{"formula": "Ni (nickel)", "sg": "Fm-3m", "measured": "saturation moment per atom 0.604 μB (extrapolated to 0 K)", "xc": "revPBE", "net magnetization [μB per atom]": 0.62}
{"formula": "ilmenite-type ZnGeO3", "sg": "R-3", "measured": "a = 4.957, c = 13.86 Å (ilmenite type, high-pressure phase)", "xc": "PBE", "unit-cell parameter a [Å]": 5.043, "c-axis lattice parameter [Å]": 14.08, "crystal density [g cm⁻³]": 5.974, "mean NN distance [Å]": 1.925}
{"formula": "ZnSb4", "sg": "P21/c", "case": "keeping the CdSb4 lattice", "xc": "SCAN", "calculated bandgap [eV]": 0.00}
{"formula": "LaIrSi3", "sg": "I4mm", "case": "ε_biax = -2.25% in the (110) plane, all other strains zero", "xc": "r2SCAN", "mean NN distance [Å]": 2.505, "minimum distance from Si to its nearest neighbors [Å]": 2.349, "first-shell Si bond distance (max.) [Å]": 2.549}